Simulation summary

We ran r²SCAN+SOC on W3Zn2CdMg6 [Fmmm, No. 69] (remark: doubtful: it includes the strain energy of another functional's geometry) and found that its heat of formation is 0.58 eV/atom.

We ran rev-vdW-DF2 on MgAg2SnTe4 [I-4] and found that its heat of formation is -0.27 eV/atom.

We ran SevenNet-l3i5 (machine-learned potential) on Rb2LiAlF6 [P-3m1, No. 164] and found that its heat of formation is -3.23 eV/atom.

When Si2Se3S [P21] is calculated with MACE-MPA-0+D3(BJ) (machine-learned potential), the heat of formation is -0.51 eV/atom.

When HfZrZn2 [Fm-3m, No. 225] is calculated with r2SCAN, the heat of formation is -0.28 eV/atom.

We ran r2SCAN on Be2HgZnTe4 [Cm, No. 8] and found that its heat of formation is -0.36 eV/atom.

When Fe6SnGe [P4/mmm, No. 123] is calculated with HSE06, the heat of formation is -0.05 eV/atom.

We ran r²SCAN+SOC on HfGeS2 [R-3m] and found that its heat of formation is -1.01 eV/atom.

When FeRu3Si4 [Im-3m, No. 229] is calculated with r2SCAN, the heat of formation is -0.50 eV/atom.

When TiCuB [Cmcm, No. 63] is calculated with optB88-vdW, the heat of formation is -0.60 eV/atom.

When Cu2ZnSnSe2Te2 [Fmm2] is calculated with LDA, the heat of formation is -0.13 eV/atom.

We ran HSE06 on ZrV2Al2 [P4/mbm, No. 127] and found that its heat of formation is -0.17 eV/atom.

When Ni2In2Ge [P-3m1, No. 164] is calculated with HSE06 (remark: doubtful: it includes the strain energy of another functional's geometry), the heat of formation is -0.21 eV/atom.

When LiScAuAl [F-43m, No. 216] is calculated with HSE06, the heat of formation is -0.71 eV/atom.

When Ge7Si3 [Imm2, No. 44] is calculated with LDA, the heat of formation is 0.01 eV/atom.

We ran PBEsol on Cs2KNaOI2 [Immm, No. 71] and found that its heat of formation is -1.43 eV/atom.

We ran PBEsol on BaCaBiTaO6 [R3, No. 146] and found that its heat of formation is -2.60 eV/atom.

We ran r2SCAN on Ag2AsOF5 [Imm2, No. 44] and found that its heat of formation is -1.62 eV/atom.

When ZnInNO [Pmc2_1, No. 26] is calculated with SevenNet-l3i5 (machine-learned potential), the heat of formation is -0.66 eV/atom.

We ran PBEsol on Sr2Pd2Au2SiGe3 [C2, No. 5] and found that its heat of formation is -0.64 eV/atom.

When SrZn2GaSn [Imm2, No. 44] is calculated with optB88-vdW, the heat of formation is -0.34 eV/atom.

When TaNbMo10 [C2/m] is calculated with r2SCAN, the heat of formation is -0.08 eV/atom.

We ran LDA on TaRuPtNi [Pmmm, No. 47] and found that its heat of formation is -0.49 eV/atom.

When Ga2NP [Pmm2, No. 25] is calculated with MACE-MPA-0 (machine-learned potential), the heat of formation is -0.28 eV/atom.